Calculated properties

ZrSi2 (Cmcm), vacancy-mediated migration of Ga, on Si's site, paired with a vacancy of Si, axes c < a < b / RPBE on r2SCAN geometries (remark: not checked against measurements; activation energies built on it missed their lab check) / migration barrier within the (010) plane: 1.13 eV / upper bound on the 3D migration barrier: 1.76 eV / highest transition-state energy among the impurity hops, referenced to the ground-state impurity–vacancy complex: 0.78 eV
vitreous LaAlO3, one N2 molecule, at one cell's bottleneck, in a ring of 2 Al, 2 La and 4 O atoms, centred 1.54 Å from the nearest atom of the undisturbed glass, closest contact N to O 2.32 Å, at the transition state / r2SCAN+rVV10 (remark: a learned potential made the glass; bonds of the glass change; a lower path may be missing) / overall charge on the molecule by Bader partitioning: -0.20 e / guest molecule bond length: 1.124 angstrom / Δr_max of the host atoms: 1.07 angstrom / glass-network distortion energy ΔE_dist: 1.62 eV
Al(N(CH3)2) adsorbed on Al/Co-terminated CoAl(110) precovered with 14.3 Al per nm², 0.91 nm² cell / r2SCAN+rVV10//rev-vdW-DF2 (remark: the same calculation in rev-vdW-DF2 missed its lab check on clean surfaces; the slab's lower magnetic state isn't used) / formation energy w.r.t. Al(s) + CH4(g) + NH3(g) + H2(g): 0.81 eV / shift in adsorption energy vs. the clean surface (positive if weaker): 0.69 eV
amorphous Ga2O3, O atom (bonded to 3 Ga; 2.44 Å from the defect) at an O vacancy holding one H (charge -1; as H on metal; the missing O was bonded to 3 Ga; nearest metals Ga at 1.9 Å, Ga at 2.0 Å, Ga at 2.2 Å, Ga at 3.0 Å and Ga at 3.2 Å) / r2SCAN (remark: not checked against measurements; a learned potential made the glass; metals trap two of the electrons; without the cell's charged background, about 0.2 eV higher per unit of positive charge; with the core hole its sign may differ) / initial-state O 1s core-level shift (CLS) from the mean O binding energy in the defect-free film: -0.15 eV / initial-state contribution to the O 1s binding energy shift, referenced to the same atom with no defect present: 0.32 eV
cubic Y2O3 (Ia-3), F on O's site next to Si on Y's site, charge -1, C1 symmetry / PBEsol at r2SCAN's lattice / ⟨d(Si–O)⟩ over 2 O neighbors of the defect Si: 1.728 angstrom / ⟨d(F–Y)⟩ over 2 Y neighbors of the defect F: 2.206 angstrom
AlAs (F-43m), arsenic recoil atom, bonded to 4 Al, 144-atom cell at 0 K, kicked along [1 0.08 0.09], 55° from pointing at a bonded neighbour, on a line that passes 1.5 Å from the Al atom 4.5 Å ahead, one trajectory after a recoil of 14.3 eV / r2SCAN molecular dynamics / excess potential energy over the defect-free crystal at t = 60.81 fs: 9.26 eV / excess potential energy over the defect-free crystal at t = 92.33 fs: 11.29 eV / excess potential energy over the defect-free crystal at t = 136.15 fs: 11.60 eV / excess potential energy over the defect-free crystal at t = 204.33 fs: 11.03 eV / excess potential energy over the defect-free crystal at t = 301.72 fs: 10.86 eV
short-circuited W(110)/HfO2(001)/W(110) capacitor with a polar Pca2_1 film, 8 cation planes thick, bcc W strained to fit the film, abrupt single-domain model, polarization counted from cubic fluorite, with 1/2 H added for each outermost cation at its top interface / r2SCAN+rVV10 (remark: not checked against measurements; such voltages were far off in lab checks, mostly with the wrong sign) / Vbi at D = 0 (top electron barrier minus bottom): 0.01 V
gaseous GeCpMe3, name: (cyclopentadienyl)trimethylgermane / binary-encounter-Bethe (BEB) theory on Hartree-Fock orbitals with an ωB97M-V threshold (remark: this method missed its lab check) / maximum total electron ionization cross section σ_max: 23.2 Å²
clean GaAs(001)-β2(2×4), neutral Se atom on As's site, 2.55 nm² cell / RPBE//r2SCAN+rVV10 (remark: r2SCAN+rVV10 missed its lab check; the reference has a trapped carrier, so it depends on that one's depth) / E_seg, 7th atomic layer → surface layer, negative if favorable: -0.39 eV / seventh-to-fifth-layer segregation energy, negative if favorable: -0.18 eV
AlN(10-10), with one NH2 on each top Al and one H on each top N, surface N atom (bonded to 2 H and Al, and to Al of the adsorbate; donating 2 H bonds to N; level with the adsorbate-free surface's top heavy atom) beside the adsorbed product of the step N-AlMe2* + N2H4 → N-AlMe(NHNH2)* + CH4 (earlier: AlMe3 monomer binds at N-H and loses Me as CH4), coverage 1.08 per nm² / HSE06 ΔSCF on r2SCAN+rVV10 geometries (remark: its lab check passed, but had no case like this; the product may have lower forms) / N 1s BE (vs. E_vac of the adsorbate-free surface, one-point calibration to experiment): 402.74 eV / ΔBE(N 1s) vs. the substrate peak: 1.80 eV
intermediate of the gas-phase ligand exchange Co(acac)2 + SiH2I2 → Co(acac)I + SiH2IOC(CH3)(CHC(CH3)(O)), quartet, with both the old and the new bonds; acac: acetylacetonate / r2SCAN-D4//ωB97X-D3(BJ) (remark: not checked against measurements) / ΔH_298 with respect to the isolated reactants: 5.4 kJ/mol
CdTe (F-43m), in shear on (001) along [110], other stresses relaxed / r2SCAN / true stress in shear at 1.4% strain: 0.28 GPa / true stress in shear at 3.5% strain: 0.70 GPa / true stress in shear at 7% strain: 1.38 GPa / true stress in shear at 10.5% strain: 2.04 GPa / true stress in shear at 14% strain: 2.65 GPa / true stress in shear at 17.5% strain: 3.21 GPa
reaction Cu(dmap)2* + H* → Cu(dmap)* + Hdmap* on Al/Cu-terminated η2-CuAl(001) (axes b < c < a), Hdmap: 1-dimethylamino-2-propanol, dmap: 1-dimethylamino-2-propoxide / r2SCAN+rVV10//rev-vdW-DF2 (remark: the same calculation in rev-vdW-DF2 missed its lab check) / transition-state energy relative to the separately adsorbed reactants: 2.01 eV
reaction Cu(P(CH3)3)(Cp)* → Cu(P(CH3)3)* + (Cp)* on Al-terminated θ-CuAl2(001) precovered with 16.4 H per nm², 1.83 nm² cell / rev-vdW-DF2 (remark: this method missed its lab check on clean surfaces' barriers; the saddle has no imaginary mode on a rigid slab; the surface itself rearranges; may include a further rebuilding of the surface; any barrier to entering the layer is left out) / transition-state energy relative to the gas-phase reactant: -0.61 eV
Cd-substituted wurtzite ZnO (25% cation-site substitution), (0001) film at -3% biaxial strain, one quasi-random Zn36Cd12O48 cell / r2SCAN (remark: not checked against measurements) / kt²: 4.5 %
diamond cubic Si (Fd-3m), In on Si's site next to Se on Si's site, charge 0, spin 1/2, about C3v symmetry, nucleus: Si with 4 Si at 2.35 to 2.36 Å, 5.82 Å from the atom with the most spin, mean of 3 alike / PBEsol on HSE06 geometries (remark: probably depends on the cell's size) / integrated spin magnetization in the atom's Voronoi volume: 0.005 electrons